MoSi3C4 [P3m1, trigonal] was studied in PET-OMat-S (machine-learned potential), where its formation energy equals 0.02 eV per atom.
CaHgZn2S4 [P3m1] was studied in PBEsol (remark: doubtful: it includes the strain energy of another functional's geometry), where its formation energy equals -0.85 eV per atom.
antimony tribromide [C2/m, monoclinic] ([100] axis strained by -2.4%, remaining dimensions unchanged) was studied in PBE+D3(BJ) (remark: without LO-TO splitting), where its top zone-centre optical mode equals 198 1/cm.
MnHfSr2O6 [P4/mmm, tetragonal] (at the lattice parameters of Sr2HfTiO6) was studied in PBEsol (remark: doubtful), where its density of states within about 0.2 eV of the Fermi energy equals 0.180 states/eV per atom and its spin polarisation of the electronic states near the Fermi level equals 68.97 %.
Within PBE, ZrSi4C5 [R3m] (on the lattice of GeSi4C5) (remark: without LO-TO splitting) is found to have a top zone-centre optical mode of 974 1/cm.
layered LiCoO2 [R-3m] (+3% biaxial strain in the (0001) plane, other dimensions held) was studied in MACE-MPA-0 (machine-learned potential), where its energy relative to the unstrained structure equals 15.83 meV atom⁻¹ and its avg. in-plane stress (+ = tension) equals 8.560 GPa.
Within EAM (force field), W5Ni [Cmmm] (at 7.5 GPa) is found to have a mean atomic volume of 15.0 Å^3/atom.
GeTi3O8 [P312, trigonal] was studied in LDA (remark: doubtful), where its harmonic average of the effective mass of holes over crystal directions equals 1.675 mₑ.
Within PBE+D3(BJ), Hf4S7Se [P3m1, trigonal] (ε_biax = -2.25% in the (0001) plane) (remark: doubtful) is found to have a static relative permittivity of 34.1.
Ti2Nb2CN3 [Cmmm, orthorhombic] (-2.25% uniaxial strain parallel to [001]) was studied in TPSS, where its mean atomic volume equals 10.4 Å^3/atom.
CSi7 [Pmm2, orthorhombic] was studied in r2SCAN, where its bulk elastic modulus equals 109 GPa.
Within MACE-MPA-0 (machine-learned potential), GaB3N2Sb2 [Pmm2, orthorhombic] (remark: doubtful: it includes the strain energy of another functional's geometry) is found to have a formation energy of 0.43 eV per atom.